{"compound": "c-Si", "system": "Ni_i-Se_Si associate, net spin 1 μB at charge +1 and 0 μB at charge 0", "method": "HISS", "mass-weighted structural difference ΔQ = (Σ mi ΔR_i²)^½ between charge states +1 and 0 [amu^½ Å]": 1.71, "maximum atomic displacement between charge states +1 and 0 [angstrom]": 0.14}
{"compound": "monoclinic HfO2", "space_group": "P21/c", "system": "vacancy of O next to a vacancy of O, on the O site with 3 Hf neighbours at a mean 2.08 Å and the O site with 3 Hf neighbours at a mean 2.08 Å, net spin 1 μB at charge +3 and 0 μB at charge +2", "method": "HSE06", "remark": "the pair isn't bound at some charges", "mass-weighted structural difference ΔQ = (Σ mi ΔR_i²)^½ between charge states +3 and +2 [amu^½ Å]": 3.50, "maximum atomic displacement between charge states +3 and +2 [angstrom]": 0.22}
{"compound": "hexagonal La2O3", "space_group": "P-3m1, no. 164", "system": "Bi_La defect, net spin 1 μB at charge -1 and 0 μB at charge -2", "method": "HISS", "remark": "one charge is never the lowest (negative U); the same atoms are lower as another defect", "mass-weighted structural difference ΔQ = (Σ mi ΔR_i²)^½ between charge states -1 and -2 [amu^½ Å]": 4.58, "maximum atomic displacement between charge states -1 and -2 [angstrom]": 0.31}
{"compound": "Ge-I", "system": "Bi_Ge-As_Ge associate, net spin 1 μB at charge +1 and 0 μB at charge 0", "method": "HISS", "remark": "one charge is never the lowest (negative U); it has rearranged away from the named sites", "mass-weighted structural difference ΔQ = (Σ mi ΔR_i²)^½ between charge states +1 and 0 [amu^½ Å]": 9.26, "maximum atomic displacement between charge states +1 and 0 [angstrom]": 0.86}
{"compound": "bromellite (BeO)", "system": "V_O defect, net spin 1 μB at charge -3 and 0 μB at charge -4, in a metastable form at charge -3", "method": "HISS", "remark": "one charge is never the lowest (negative U); the same atoms are lower as another defect; an unsure charge correction", "mass-weighted structural difference ΔQ = (Σ mi ΔR_i²)^½ between charge states -3 and -4 [amu^½ Å]": 2.59, "maximum atomic displacement between charge states -3 and -4 [angstrom]": 0.72}
{"compound": "diamond (C)", "system": "Ti_C defect, net spin 0 μB at charge 0 and 1 μB at charge -1", "method": "HISS", "mass-weighted structural difference ΔQ = (Σ mi ΔR_i²)^½ between charge states 0 and -1 [amu^½ Å]": 3.49, "maximum atomic displacement between charge states 0 and -1 [angstrom]": 0.46}
{"compound": "α-Al2O3", "space_group": "R-3c, no. 167", "system": "N_i defect, net spin 0 μB at charge +3 and 1 μB at charge +2", "method": "DD-r²SCAN", "remark": "the same atoms are lower as another defect", "mass-weighted structural difference ΔQ = (Σ mi ΔR_i²)^½ between charge states +3 and +2 [amu^½ Å]": 4.03, "maximum atomic displacement between charge states +3 and +2 [angstrom]": 0.59}
{"compound": "4H-SiC", "space_group": "P6_3mc, no. 186", "system": "Mg_Si-Mg_Si associate, on the hexagonal site of Si and the quasi-cubic site of Si, net spin 5 μB at charge +1 and 4 μB at charge 0, in a metastable form at charge 0", "method": "DD-r²SCAN", "remark": "the spin is unsure", "mass-weighted structural difference ΔQ = (Σ mi ΔR_i²)^½ between charge states +1 and 0 [amu^½ Å]": 0.72, "maximum atomic displacement between charge states +1 and 0 [angstrom]": 0.06}
{"compound": "rutile (TiO2)", "system": "Pt_Ti defect, net spin 1 μB at charge +1 and 0 μB at charge 0", "method": "DD-r²SCAN", "remark": "depends on the cell's size", "mass-weighted structural difference ΔQ = (Σ mi ΔR_i²)^½ between charge states +1 and 0 [amu^½ Å]": 2.41, "maximum atomic displacement between charge states +1 and 0 [angstrom]": 0.14}
{"compound": "zinc-blende GaP", "space_group": "F-43m", "system": "vacancy of P, net spin 0 μB at charge +1 and 1 μB at charge 0", "method": "DD-r²SCAN", "remark": "one charge is never the lowest (negative U)", "mass-weighted structural difference ΔQ = (Σ mi ΔR_i²)^½ between charge states +1 and 0 [amu^½ Å]": 4.90, "maximum atomic displacement between charge states +1 and 0 [angstrom]": 0.34}
{"compound": "N replacing O near the interface of an amorphous Al2O3 layer on amorphous InGaZnO4", "system": "0.6 Å into the amorphous InGaZnO4 from interface 2, at a site bonded to 1 Al + 1 Ga + 1 In", "method": "HSE06", "remark": "one site in one model; the glass itself may hold the carrier; includes a wider rearrangement of the stack; not converged with the cell's size; an unsure charge correction; its depth differs with its charge; this method missed its lab check; includes rebonding", "mass-weighted atomic displacement on charge capture or emission, ΔQ (+5/+1) [amu^½ Å]": 34.4}
{"compound": "interstitial oxygen near the interface between amorphous ZrO2 and the underlying amorphous Al2O3", "system": "0.2 Å into the amorphous Al2O3 from interface 2, bonded to 1 Al + 1 O + 2 Zr at charge 0, bonded to 2 Al + 1 Zr at charge -2", "method": "HSE06", "remark": "one site in one model; the defect moves or rebonds away from this site; not converged with the cell's size; its depth differs with its charge; this method missed its lab check; includes rebonding", "mass-weighted atomic displacement on charge capture or emission, ΔQ (0/-2) [amu^½ Å]": 15.8}